Simulation summary

- a single Rh adatom at an A step (with a square microfacet), with Ti in every second site of its edge, of Rh(111): RPBE (remark: the same calculation in r2SCAN+rVV10 missed its lab check on barriers; the added element's arrangement is assumed) E_d on the upper terrace (hop mechanism) 0.214 eV, energy barrier for hops parallel to the step, at its lower edge 0.803 eV, descent saddle-point energy for the hop mechanism, relative to the upper-edge adsorption site 0.634 eV, ESB for a descending hop (descent transition state relative to terrace transition state) -0.121 eV, activation energy for step descent via the exchange mechanism, starting at the upper edge 0.130 eV, additional step-edge barrier for exchange descent, taken as descent saddle energy minus terrace saddle energy -0.625 eV
- MoO(OH)* dissociation to MoO* + OH* on Si-terminated MoSi2(112) (tetragonal phase): harmonic transition-state theory on RPBE//rev-vdW-DF2 lg(k_fwd/s⁻¹) at 200 °C 2.4, lg(k_fwd/s⁻¹) at 300 °C 4.1, lg(k_fwd/s⁻¹) at 400 °C 5.2, lg(k_rev/s⁻¹) at 300 °C, site-normalised, unit coverages 1.1